First-principles data

Q: What does DFT-PBEsol give for a free-standing 1.74 nm diameter [100] nanowire of cobalt aluminide (Pm-3m, #221) (Al30Co30 per period, 60 atoms in total)?
A: The average relaxation-induced bond strain with respect to the ideal as-cut geometry is -0.3 % and the max. NW cross-sectional width (nucleus to nucleus) is 17.0 Å.

Task: estimate the DFT-r2SCAN result for a free-standing 1.15 nm diameter [10-10] nanowire of ruthenium (P6_3/mmc, #194) (36 atoms per period) (remark: magnetic here, unlike the bulk, perhaps spuriously).
Answer: average relaxation-induced bond strain with respect to the ideal as-cut geometry -1.5 % and max. NW cross-sectional width (nucleus to nucleus) 10.5 Å

Q: What does DFT-r2SCAN give for a free-standing 0.95 nm diameter [111] nanowire of aluminum (Fm-3m, #225) (31 atoms per period)?
A: The average relaxation-induced bond strain with respect to the ideal as-cut geometry is -2.3 % and the max. NW cross-sectional width (nucleus to nucleus) is 8.3 Å.

Task: estimate the DFT-r2SCAN result for a free-standing 1.35 nm diameter [001] nanowire of copper dialuminide (I4/mcm, #140) (Al32Cu16 per period, 48 atoms in total) (remark: partly reconstructed from the ideal cut).
Answer: average relaxation-induced bond strain with respect to the ideal as-cut geometry -0.8 % and max. NW cross-sectional width (nucleus to nucleus) 12.6 Å

Task: estimate the DFT-r2SCAN result for a free-standing 1.31 nm diameter [111] nanowire of gold (Fm-3m, #225) (55 atoms per period).
Answer: average relaxation-induced bond strain with respect to the ideal as-cut geometry -0.7 % and max. NW cross-sectional width (nucleus to nucleus) 11.6 Å

Task: estimate the DFT-PBEsol result for a free-standing 1.95 nm diameter [110] nanowire of platinum (Fm-3m, #225) (55 atoms per period).
Answer: average relaxation-induced bond strain with respect to the ideal as-cut geometry -0.6 % and max. NW cross-sectional width (nucleus to nucleus) 18.8 Å

Q: What does DFT-r2SCAN give for a free-standing 0.57 nm diameter [110] nanowire of ruthenium aluminide (Pm-3m, #221) (Al4Ru4 per period, 8 atoms in total) (remark: magnetic here, unlike the bulk, perhaps spuriously)?
A: The average relaxation-induced bond strain with respect to the ideal as-cut geometry is -3.3 % and the max. NW cross-sectional width (nucleus to nucleus) is 4.5 Å.

Q: What does DFT-r2SCAN give for a free-standing 1 nm diameter [0001] nanowire of osmium (P6_3/mmc, #194) (24 atoms per period) (remark: magnetic here, unlike the bulk, perhaps spuriously)?
A: The average relaxation-induced bond strain with respect to the ideal as-cut geometry is -1.8 % and the max. NW cross-sectional width (nucleus to nucleus) is 8.0 Å.

Q: What does DFT-r2SCAN give for a free-standing 0.47 nm diameter [2-1-10] nanowire of Pd2Si (P-62m) (8 atoms per repeat, as Pd5Si3) (remark: partly reconstructed from the ideal cut; magnetic here, unlike the bulk, perhaps spuriously)?
A: The average relaxation-induced bond strain with respect to the ideal as-cut geometry is -0.1 % and the max. NW cross-sectional width (nucleus to nucleus) is 3.8 Å.

Task: estimate the DFT-r2SCAN result for a free-standing 0.55 nm diameter [110] nanowire of silver (Fm-3m, #225) (4 atoms per period).
Answer: average relaxation-induced bond strain with respect to the ideal as-cut geometry -1.1 % and max. NW cross-sectional width (nucleus to nucleus) 3.4 Å

Q: What does DFT-r2SCAN give for a free-standing 0.56 nm diameter [001] nanowire of titanium disilicide (Fddd, #70) (a < b < c setting, 15 atoms per wire unit cell, composition Ti5Si10) (remark: partly reconstructed from the ideal cut; magnetic here, unlike the bulk, perhaps spuriously)?
A: The average relaxation-induced bond strain with respect to the ideal as-cut geometry is 2.6 % and the max. NW cross-sectional width (nucleus to nucleus) is 4.7 Å.

Task: estimate the DFT-r2SCAN result for a free-standing 0.47 nm diameter [010] nanowire of Ni2Si (Pnma) (6 atoms per repeat, as Ni4Si2).
Answer: average relaxation-induced bond strain with respect to the ideal as-cut geometry -3.7 % and max. NW cross-sectional width (nucleus to nucleus) 3.1 Å

Q: What does DFT-r2SCAN give for a free-standing 0.61 nm diameter [110] nanowire of nickel monoaluminide (Pm-3m, #221) (Al5Ni5 per period, 10 atoms in total) (remark: magnetic here, unlike the bulk, perhaps spuriously)?
A: The average relaxation-induced bond strain with respect to the ideal as-cut geometry is -2.8 % and the max. NW cross-sectional width (nucleus to nucleus) is 4.7 Å.

Task: estimate the DFT-r2SCAN result for a free-standing 0.44 nm diameter [111] nanowire of IrAl (Pm-3m) (6 atoms per repeat, as Al3Ir3) (remark: magnetic here, unlike the bulk, perhaps spuriously).
Answer: average relaxation-induced bond strain with respect to the ideal as-cut geometry -3.4 % and max. NW cross-sectional width (nucleus to nucleus) 2.5 Å